Formula & Symmetry & System & Method & Electron affinity (EA) [eV] \\
\hline
trigonal Ba1 Ca1 F6 Mg1 & #163 & (10-10)-oriented surface, outermost layer Mg (out of CaMg), subsurface 2 F, 2 F, Ca (out of CaMg) and 2 F, from the bulk band edges & DFT (r2SCAN) & 1.22 \\
tetragonal As1 Ca2 O12 W2 Y1 & #88 & (001)-oriented surface, outermost layer 2 O, subsurface Ca, from the bulk band edges & hybrid DFT (HSE06) & 3.00 \\
monoclinic Bi1 Lu1 O3 & #15 & (11-1)-oriented surface, outermost layer O, subsurface BiO2, from the bulk band edges & hybrid DFT (HSE06) & 3.14 \\
monoclinic MnSeO3 (manganese selenite) & #14 & (010)-oriented surface, outermost layer Se (out of SeO), subsurface a half-occupied layer of Mn2O4, O (out of SeO), O, Mn, O, SeO, SeO, O, Mn, O and SeO, from the bulk band edges & hybrid DFT (HSE06) & 1.91 \\